DFT results

r2SCAN+U run on Cs2MnF6 (Fm-3m, No. 225) finished: magnetic polarization J = 0.20 T
r2SCAN+U+rVV10 run on CaPbCrCl6 (Cc, No. 9) finished: magnetic polarization J = 0.19 T
r2SCAN run on SrNiPuS3 (Cmcm, No. 63) finished: magnetic polarization J = 0.36 T, electron spin polarisation at εF = 100 %
r2SCAN run on Co3Pt (Imm2, No. 44) finished: magnetic polarization J = 1.46 T, electron spin polarisation at εF = -62 %; vs experimental value: Co3Pt (hexagonal, P63/mmc): saturation magnetisation 1.382 T
r2SCAN+U run on CoCrF6 (P-1, No. 2) finished: magnetic polarization J = 0.13 T
r2SCAN run on UPd2P2 (P-3m1) finished: magnetic polarization J = 0.33 T, electron spin polarisation at εF = 37 %
r2SCAN run on ZrNiRhPd (Pmmm) finished: magnetic polarization J = 0.11 T, electron spin polarisation at εF = -69 %
r2SCAN run on Ni3Pt4Cu (Pmma, No. 51) finished: magnetic polarization J = 0.45 T, electron spin polarisation at εF = -54 %
r2SCAN run on Sr4YMg5 (P4/mmm) finished: magnetic polarization J = 0.008 T, electron spin polarisation at εF = -3 %
r2SCAN run on CaRuO3 (R-3c, No. 167) finished: magnetic polarization J = 0.41 T, electron spin polarisation at εF = -100 %
r2SCAN run on Sc2ZrPt (Cmcm) finished: magnetic polarization J = 0.064 T, electron spin polarisation at εF = 8 %
r2SCAN run on RbGd(SO4)2·H2O (P21/c) finished: magnetic polarization J = 0.42 T
r2SCAN run on TiCoNiPt (Pmmm, No. 47) finished: magnetic polarization J = 0.20 T, electron spin polarisation at εF = -81 %
r2SCAN run on CrMn5Co2 (I4/mmm, No. 139) finished: magnetic polarization J = 1.05 T, electron spin polarisation at εF = 5 %
r2SCAN run on Ca8In2Ge (C2/m, No. 12) finished: magnetic polarization J = 0.059 T, electron spin polarisation at εF = 62 %
r2SCAN run on Ni5Rh2Pd2 (P-1, No. 2) finished: magnetic polarization J = 0.71 T, electron spin polarisation at εF = -66 %
r2SCAN+U run on K2PuBr2Cl4 (C2/m) finished: magnetic polarization J = 0.16 T
r2SCAN run on Sr4Rh3O10 (I4/mmm, No. 139) finished: magnetic polarization J = 0.18 T, electron spin polarisation at εF = -86 %
r2SCAN run on Zr6Cu5Zn (Immm, No. 71) finished: magnetic polarization J = 0.24 T, electron spin polarisation at εF = -25 %
r2SCAN+rVV10 run on Ta2MoTe2S4 (P3m1) finished: magnetic polarization J = 0.076 T, electron spin polarisation at εF = -41 %
r2SCAN run on Mn2RhPd9 (P4/mmm) finished: magnetic polarization J = 0.82 T, electron spin polarisation at εF = -55 %
r2SCAN+rVV10 run on Cs3Li2YBr9 (P-3m1, No. 164) finished: magnetic polarization J = 0.024 T, electron spin polarisation at εF = -65 %
r2SCAN+rVV10 run on Re2O4Cl5 (P1) finished: magnetic polarization J = 0.049 T
r2SCAN+U run on NaCoAsO4 (R-3, No. 148) finished: magnetic polarization J = 0.36 T